First-principles data

r²SCAN predicts that a dilute Ba solute in HfZr3C4 (Pm-3m) has a heat of solution of Ba of 6.85 eV, a heat of solution of Ba at saturation of 7.07 eV and a change of volume by one atom of Ba of 16.3 Å³.